Calculations on the initial uptake of SiCl4 with no inhibitor on clean Ge(100)-p(2×2) with buckled dimers vs. amorphous SiO2 with 4.1 OH/nm² (precursor at 10 Pa) with transition-state theory on r2SCAN+rVV10 (no better than guessing on published processes) (remark: this method missed its lab check on sticking probabilities; first steps on ideal surfaces, not a film's selectivity; one patch of a glass that a learned potential made; the limits are for a further step that takes 1 s or no time; the reference surface relaxed to a lower form; the slab has a lower form; this approach missed its lab check on selectivity; uptake on bare Ge may be too low) yield a high end of the range of log10(rate of uptake on adsorbate-free Ge / rate on SiO2) at 500 °C of 3.9 and a high end of the range of log10(rate of uptake on adsorbate-free Ge / rate on SiO2) at 600 °C of 3.6.